## zirconium platinum silicide ZrPt₃Si₂ in C2/m, no. 12
DFT (r2SCAN) results
mean Bader basin volume (Zr): 14.1 Å³
mean Bader basin volume (Pt): 20.6 Å³
mean Bader basin volume (Si): 10.2 Å³

## MoZn5Al8 in I-4m2
DFT (r2SCAN) results
volume: 16.2 Å³ per atom

## francium plutonium oxide Fr₄PuO₅ in I4, no. 79
hybrid DFT (HSE06) results
calculated least direct gap: 3.11 eV

## Ni5AlAs2 in Immm
DFT (r2SCAN) results
electrons per atom (filled shells, As 4p): 3.7
band centre from the Fermi level (filled shells, As 4p): -4.87 eV

## ordered PbI₀.₇₅Br₁.₂₅ in P3m1, no. 156
hybrid DFT (HSE06) results
calculated least direct gap: 3.01 eV
calculated band gap with spin-orbit coupling: 2.29 eV
calculated least direct gap with spin-orbit coupling: 2.31 eV

## Ti₆SiBi₂ in P-62m, no. 189
DFT (r2SCAN) results
resistivity times mean free path along worst axis: 53.8 ×10⁻¹⁶ Ω m²

## cesium tungsten hydride Cs₃WH₈ in I-42m, no. 121
r²SCAN shifted to the HSE06 gap results
calculated onset above band gap: 0.10 eV
onset of direct absorption at 10 per μm: 4.85 eV
direct absorption at 589 nm: 0.00 per μm
efficiency of an ideal solar cell 0.5 μm thick by direct absorption: 3.4 %

## barium vanadium fluoride BaVF₇ in P2₁/m, no. 11
DFT (r2SCAN) results
nearest neighbours (V–F): 1.78 Å
nearest neighbours (Ba–F): 2.68 Å

## C₇H₇N₅O₃ in P-1, no. 2
r²SCAN+rVV10 results
electron mass (at 11° from a): 2.5 m_e
electron mass (at 17° from the normal to the ab plane): 5.8 m_e
electron mass (at 19° from b): 6.6 m_e

## Pd8In2P in P4/mmm
DFT (r2SCAN) results
plasma frequency: 3.71 eV
rms Fermi velocity: 5.85 ×10⁵ m/s
resistivity times mean free path: 22.6 ×10⁻¹⁶ Ω m²
lowest plasma frequency: 2.79 eV
highest plasma frequency: 4.09 eV
resistivity times mean free path along best axis: 19.2 ×10⁻¹⁶ Ω m²

## BaAgF6 in P-1
DFT (r2SCAN) results
hole mass (at 9° from [011]): 14 m_e
hole mass (at 25° from a): 25 m_e

## Hf2TiPd4As4 in Pm
DFT (r2SCAN) results
volume: 17.6 Å³ per atom

## intermetallic CrRhPt₂ in I4/mmm, no. 139
DFT (r2SCAN) results
nearest neighbours (Cr–Rh): 2.71 Å
nearest neighbours (Pt–Pt): 2.71 Å

## Ba2IrAgC in P4/mmm
DFT (r2SCAN) results
resistivity times mean free path along worst axis: 41.1 ×10⁻¹⁶ Ω m²

## La₄BiTeS₂ in Imma, no. 74
r²SCAN+rVV10 results
resistivity times mean free path along worst axis: 38.8 ×10⁻¹⁶ Ω m²

## barium palladium zinc germanide BaPdZnGe₂ in I-4m2, no. 119
DFT (r2SCAN) results
electrons per atom (filled shells, Ge 4s): 1.6
band centre from the Fermi level (filled shells, Ge 4s): -8.41 eV
electrons per atom (filled shells, Ge 4p): 3.4
band centre from the Fermi level (filled shells, Ge 4p): -2.60 eV

## manganese tantalum oxide Mn₂Ta₂O₇ in C2/m, no. 12
hybrid DFT (HSE06) results
calculated least direct gap: 4.29 eV
calculated band gap with spin-orbit coupling: 4.17 eV

## intermetallic KTi₃Bi₅ in P6/mmm, no. 191
r²SCAN+rVV10 results
formation energy: -0.34 eV per atom

## NdBi₂O₄I in P4/mmm, no. 123
DFT (r2SCAN) results
shear modulus: 37.8 GPa
Young's modulus: 95.9 GPa
Poisson ratio: 0.27
density: 8.11 g/cm³
hydrostatic bulk modulus: 62.5 GPa
universal anisotropy index: 1.3

## Sn(NH₂)₂F₂ in C2/m, no. 12
r²SCAN+rVV10 results
bulk over shear modulus: 2.51
longitudinal sound speed: 4.25 km/s
transverse sound speed: 2.17 km/s
mean sound speed: 2.43 km/s
Debye temperature: 345 K
minimum lattice thermal conductivity: 1.1 W/(m K)

## FeCoB in Fmmm
DFT (r2SCAN) results
electrons per atom (filled shells, Fe 3d): 6.7
band centre from the Fermi level (filled shells, Fe 3d): -2.96 eV
electrons per atom (filled shells, Co 3d): 7.8
band centre from the Fermi level (filled shells, Co 3d): -2.83 eV
electrons per atom (filled shells, B 2p): 2.8
band centre from the Fermi level (filled shells, B 2p): -5.32 eV

## francium plutonium chloride FrPu₂Cl₆ in C2/m, no. 12
r²SCAN+rVV10 results
electron effective mass: 22.00 electron masses

## Hg₂GeTe₄ in I-4, no. 82
r²SCAN shifted to the HSE06 gap with spin–orbit coupling results
refractive index at 589 nm (across c): 3.98
refractive index at 589 nm (along c): 3.90

## intermetallic V₂W₅ in C2/m, no. 12
DFT (r2SCAN) results
bulk modulus: 284 GPa